First-principles data

PBE0-D3(BJ) on r2SCAN+rVV10 geometries gives one Ar atom in a-Ta3N5 (lowest-energy solute site in one amorphous cell, centred 0.55 Å from the nearest atom of the solute-free host, minimum solute–host separation r(Ar–N) = 2.60 Å) (remark: not checked against measurements; a learned potential made the glass; bonds of the glass change; counted from a lower form of the glass) a solution energy (from the free gas, negative if bound) of 1.39 eV.

r2SCAN meta-GGA gives Na_i in amorphous Ir45Ta55 (geometry-optimized from the largest cavities, site average) (remark: not checked against measurements; a learned potential made the glass) a solution energy (against bulk Na) of 2.61 eV and a solution energy at the easiest hop's saddle (against bulk Na) of 4.16 eV.

PBEsol on rescaled r2SCAN geometries gives O trapped at a vacancy of Si in NiSi (space group No. 62) (O coordinated by 1 Si and 3 Ni, vacancy formation energy included, O referenced to O2 gas and removed Si to elemental Si) (remark: not checked against measurements) a solution energy (without zero-point energy) of 1.07 eV and a solution energy (with zero-point energy from r2SCAN) of 1.10 eV.

r2SCAN meta-GGA predicts that W-site vanadium in WN (space group No. 221) (remark: not checked against measurements) has a solution energy (against bulk V and bulk W) of -0.71 eV.

RPBE on r2SCAN geometries gives the point defect Re_Nb in NbC (space group No. 225) (remark: not checked against measurements; the ideal crystal is unstable in this method) a solution energy (against bulk Re and bulk Nb) of 2.64 eV.

optB86b-vdW on r2SCAN geometries predicts that the point defect Pt_Ti in TiSi (space group No. 62) (chemical-potential range limited by precipitation of the pure elements or by vacancies forming spontaneously, without other compounds as competing phases) (remark: not checked against measurements) has a solution energy (Ti-rich, Pt from bulk Pt) of 1.90 eV and a solution energy (Si-rich, Pt from bulk Pt) of 0.35 eV.

PBEsol on r2SCAN geometries gives a single Ge impurity in carbon-doped silicon oxide (SiCOH) with 25% CH2 bridging (charge state +2, E_F at midgap, averaged over the lowest-energy site of each cell) (remark: not checked against measurements; the glass is a bond-switching model) a solution energy (against bulk Ge) of 4.76 eV and a solution energy (against a free Ge atom) of 0.61 eV.

r2SCAN meta-GGA predicts that Rh_i in amorphous Si4O5N2 (charge state q = 0, lowest-energy site per supercell, averaged over supercells) (remark: not checked against measurements; a learned potential made the glass) has a solution energy (against bulk Rh) of 1.84 eV and a solution energy (against a free Rh atom) of -3.57 eV.

PBEsol on r2SCAN geometries predicts that an extra Sb atom in phosphosilicate glass with one P to eight Si (charge 0, mean over cells' lowest sites) (remark: not checked against measurements; the glass is a bond-switching model; this method may prefer other sites) has a solution energy (against bulk Sb) of 2.82 eV and a solution energy (against a free Sb atom) of -0.28 eV.

r2SCAN meta-GGA gives the point defect In_i in Ti5Si3 (space group No. 193) (remark: not checked against measurements; it pushes an atom of Si off its site) a solution energy (against bulk In) of 1.79 eV.

PBEsol on r2SCAN geometries gives Nb-site vanadium in NbSi2 (space group No. 180) (remark: not checked against measurements) a solution energy (against bulk V and bulk Nb) of 0.47 eV.

RPBE on r2SCAN geometries predicts that the point defect Sc_Ti in TiN (space group No. 225) (chemical-potential range limited by precipitation of the pure elements or by vacancies forming spontaneously, without other compounds as competing phases) (remark: not checked against measurements) has a solution energy (Ti-rich, Sc from bulk Sc) of -1.28 eV and a solution energy (N-rich, Sc from bulk Sc) of -3.04 eV.

optB86b-vdW on r2SCAN geometries predicts that Nb on Re's site in Re (space group P63/mmc) (remark: not checked against measurements) has a solution energy (against bulk Nb) of 0.58 eV.

RPBE on r2SCAN geometries predicts that the point defect Ga_N in TaN (space group No. 189) (chemical-potential range limited by precipitation of the pure elements or by vacancies forming spontaneously, without other compounds as competing phases) (remark: not checked against measurements; may not be converged with the cell's size) has a solution energy (Ta-rich, Ga from bulk Ga) of 5.12 eV and a solution energy (N-rich, Ga from bulk Ga) of 7.09 eV.

r2SCAN meta-GGA gives the point defect Sb_i in Mo2C (space group No. 60) (remark: not checked against measurements) a solution energy (against bulk Sb) of 7.37 eV.

RPBE on r2SCAN geometries gives the point defect Pd_Pt in PtAl2 (space group No. 225) (remark: not checked against measurements) a solution energy (against bulk Pd and bulk Pt) of 0.86 eV.